Computed values

| Formula | Symmetry | Case | Method | Volume [Å³ per atom] |
|---|---|---|---|---|
| Cs2Bi2O5 | P1 | -1.5% uniaxial strain along [100] | r2SCAN | 22.8 |
| ThTeF2 | Pmmn | - | HSE06 | 19.4 |
| Ba2AuO4 | I4/mmm, #139 | - | WC | 16.2 |
| SrMgSe4 | I222 | - | WC | 24.8 |